Relaxed structures from a DFT study of MoCl5 adsorbed on a free monolayer of WS2

They can include metastable forms and reference structures, such as a clean host or a free molecule. Learned potentials proposed many of the starting structures, and made any amorphous part.

A slab (Cl5MoS32W16, net moment 1 μB), relaxed in r2SCAN+rVV10 with the first atom held:
54
Lattice="12.6823 0 0 -6.3411 10.9832 0 0 0 24" pbc="T T F"
S 1.585 0.915 5
S 4.754 0.916 5.001
S 7.925 0.915 5
S 11.096 0.915 4.997
S 0 3.661 5
S 3.169 3.661 5.002
S 6.339 3.661 5.001
S 9.51 3.661 4.998
S -1.587 6.407 4.998
S 1.584 6.406 5
S 4.755 6.406 5.001
S 7.925 6.407 4.999
S -3.173 9.152 4.999
S -0.002 9.152 4.998
S 3.169 9.152 4.997
S 6.34 9.152 4.999
W -0.002 1.83 6.561
W 3.169 1.83 6.564
W 6.34 1.83 6.563
W 9.511 1.83 6.561
W -1.586 4.577 6.56
W 1.584 4.576 6.563
W 4.755 4.576 6.564
W 7.925 4.577 6.561
W -3.172 7.322 6.561
W -0.002 7.321 6.56
W 3.169 7.322 6.561
W 6.34 7.322 6.562
W -4.758 10.067 6.562
W -1.587 10.068 6.561
W 1.584 10.067 6.561
W 4.754 10.068 6.561
S 1.583 0.914 8.125
S 4.755 0.914 8.126
S 7.926 0.915 8.124
S 11.096 0.914 8.12
S -0.003 3.66 8.124
S 3.169 3.661 8.126
S 6.341 3.661 8.126
S 9.511 3.663 8.12
S -1.587 6.407 8.123
S 1.584 6.408 8.125
S 4.755 6.408 8.125
S 7.925 6.407 8.124
S -3.172 9.152 8.124
S -0.003 9.151 8.12
S 3.171 9.152 8.12
S 6.339 9.153 8.123
Cl 9.666 2.086 11.242
Cl 1.438 9.796 11.241
Cl 4.618 10.143 11.236
Mo 9.181 0.184 12.316
Cl 7.383 1.221 13.322
Cl 3.722 10.663 14.297

A slab (Cl5MoS32W16, net moment 1 μB), relaxed in r2SCAN+rVV10 with the first atom held:
54
Lattice="12.6823 0 0 -6.3411 10.9832 0 0 0 24" pbc="T T F"
S 1.585 0.915 5
S 4.755 0.914 5.004
S 7.924 0.914 5.004
S 11.094 0.915 5
S -0.002 3.66 5
S 3.17 3.659 5.003
S 6.339 3.659 5.005
S 9.509 3.659 5.003
S -1.586 6.405 5
S 1.583 6.405 5
S 4.755 6.404 5.003
S 7.924 6.404 5.003
S 6.339 9.15 5
S -3.171 9.151 5
S -0.002 9.151 5.003
S 3.168 9.152 5
W -0.002 1.829 6.561
W 3.169 1.829 6.565
W 6.339 1.829 6.568
W 9.51 1.829 6.566
W -1.587 4.574 6.563
W 1.583 4.574 6.563
W 4.754 4.574 6.567
W 7.925 4.574 6.567
W -3.172 7.32 6.562
W -0.002 7.319 6.566
W 3.169 7.32 6.562
W 6.339 7.32 6.564
W -4.758 10.067 6.561
W -1.587 10.067 6.565
W 1.583 10.067 6.565
W 4.755 10.067 6.561
S 1.582 0.913 8.125
S 4.753 0.913 8.129
S 7.925 0.913 8.129
S 11.097 0.913 8.125
S -0.002 3.658 8.124
S 3.167 3.66 8.129
S 6.339 3.66 8.13
S 9.511 3.66 8.129
S -1.589 6.404 8.122
S 1.585 6.404 8.122
S 4.753 6.407 8.128
S 7.926 6.407 8.128
S -3.175 9.152 8.121
S -0.002 9.152 8.127
S 3.172 9.152 8.122
S 6.34 9.152 8.124
Cl -0.007 5.581 11.19
Cl -1.899 8.168 11.236
Cl 1.868 8.18 11.234
Mo -0.013 7.616 12.305
Cl -0.021 9.666 13.364
Cl -0.007 6.557 14.266

A slab (Cl5MoS32W16, net moment 1 μB), relaxed in r2SCAN+rVV10 with the first atom held:
54
Lattice="12.6823 0 0 -6.3411 10.9832 0 0 0 24" pbc="T T F"
S 1.585 0.915 5
S 4.757 0.914 5
S 7.928 0.914 5.001
S 11.099 0.915 5.001
S 0.001 3.661 5
S 3.171 3.661 4.998
S 6.342 3.661 4.999
S 9.513 3.661 4.999
S -1.585 6.407 5.001
S 1.586 6.408 5
S 4.757 6.409 5.001
S 7.927 6.409 5.001
S -3.17 9.153 5.002
S 0.001 9.153 5.002
S 3.172 9.154 5.002
S 6.342 9.153 5.003
W 0.001 1.831 6.564
W 3.171 1.83 6.561
W 6.342 1.83 6.562
W 9.513 1.83 6.562
W -1.584 4.576 6.562
W 1.587 4.576 6.561
W 4.757 4.577 6.561
W 7.927 4.577 6.561
W -3.169 7.322 6.564
W 0.001 7.323 6.563
W 3.172 7.323 6.563
W 6.342 7.323 6.564
W -4.755 10.069 6.564
W -1.584 10.068 6.564
W 1.586 10.068 6.564
W 4.757 10.069 6.565
S 1.587 0.916 8.124
S 4.757 0.916 8.125
S 7.928 0.916 8.125
S 11.098 0.917 8.127
S 0.002 3.662 8.123
S 3.173 3.66 8.12
S 6.342 3.661 8.123
S 9.511 3.661 8.12
S -1.584 6.407 8.125
S 1.586 6.407 8.124
S 4.756 6.406 8.126
S 7.928 6.406 8.126
S -3.169 9.153 8.126
S 0.001 9.153 8.126
S 3.171 9.153 8.127
S 6.342 9.154 8.127
Cl 0.182 1.96 11.306
Cl -1.811 4.459 11.272
Cl 1.96 4.626 11.305
Mo 0.089 4.019 12.367
Cl -0.019 6.101 13.358
Cl 0.102 3.02 14.357

A slab (Cl5MoS32W16, net moment 1 μB), relaxed in r2SCAN+rVV10 with the first atom held:
54
Lattice="12.6823 0 0 -6.3411 10.9832 0 0 0 24" pbc="T T F"
S 1.585 0.915 5
S 4.756 0.915 4.999
S 7.927 0.914 5
S 11.097 0.915 5.001
S -0.001 3.66 4.999
S 3.171 3.659 4.999
S 6.341 3.659 4.998
S 9.513 3.66 4.998
S -1.585 6.405 4.998
S 1.585 6.405 4.997
S 4.756 6.405 4.997
S 7.927 6.406 4.996
S -3.171 9.152 4.998
S 0 9.152 4.999
S 3.171 9.153 4.999
S 6.341 9.153 4.999
W 0 1.831 6.563
W 3.171 1.829 6.562
W 6.341 1.829 6.562
W 9.512 1.83 6.562
W -1.585 4.575 6.562
W 1.585 4.574 6.56
W 4.756 4.575 6.56
W 7.927 4.574 6.559
W -3.171 7.321 6.56
W 0 7.321 6.56
W 3.171 7.322 6.558
W 6.341 7.321 6.559
W -4.756 10.068 6.561
W -1.585 10.067 6.561
W 1.585 10.067 6.562
W 4.756 10.067 6.562
S 1.586 0.915 8.125
S 4.756 0.914 8.124
S 7.926 0.915 8.124
S 11.097 0.915 8.125
S 0 3.662 8.125
S 3.171 3.66 8.123
S 6.341 3.66 8.123
S 9.511 3.661 8.123
S -1.586 6.407 8.121
S 1.587 6.405 8.118
S 4.756 6.406 8.121
S 7.925 6.405 8.118
S -3.17 9.152 8.122
S 0 9.152 8.123
S 3.17 9.151 8.124
S 6.342 9.151 8.124
Cl -1.727 4.716 11.318
Cl 0.278 7.207 11.278
Cl -3.494 7.384 11.287
Mo -1.63 6.782 12.365
Cl -1.526 8.875 13.332
Cl -1.665 5.803 14.364
